First-principles data

* rhombohedral S₂Se₄Sn₃ (R3), sheet, 1 layer: PBE conduction-band effective mass 0.34 m0
* hexagonal ReS₂Se₂W (P6̄m2): PBE+D3(BJ) a 3.153 Å, lattice constant c 12.66 Å, D_calc 9.018 g/cm^3, mean distance to the closest neighbouring atom 2.473 Å, average distance from W to its 6 nearest neighbors 2.410 Å, average distance from Re to its 6 nearest neighbors 2.537 Å
* 2H-SnS2 (P-3m1), sheet, 4 layers: r2SCAN+rVV10 E_vac − E_VBM 7.05 eV; vs measured: SnS2 (P-3m1): ionisation energy = 6.44 eV (single crystal, 300 K, slight surface contamination, possible band bending, XPS)
* orthorhombic HInO₂ (Pmn2₁), oxygen-site phosphorus (4-fold site), 1 in 16: r2SCAN substitution energy 6.07 eV
* Hf2GeSiO8 (I-4), Zr substituting for Hf (site 1 of 2), 1 in 4: PBE a 4.841 Å, lattice constant c 10.61 Å, mean dopant-site bond length (CN = 8) 2.223 Å
* orthorhombic ordered W₀.₅Mo₀.₅Te₂ (Pmma): LDA hole conductivity effective mass (directional harmonic mean) 1.330 m0, VRH shear modulus G 40.62 GPa, isotropic Young's modulus in the Voigt–Reuss–Hill (VRH) scheme 96.74 GPa, Poisson's ratio νH in the Hill approximation 0.191
* B1 BaO: MACE-MPA-0 (machine-learned potential) atomic volume 21.8 Å³/atom
* trigonal GeSi₂ (P3m1), neutral germanium vacancy (next to 4 Ge), 36-atom cell, Ge-rich: MACE-MPA-0 (machine-learned potential) defect formation energy 1.78 eV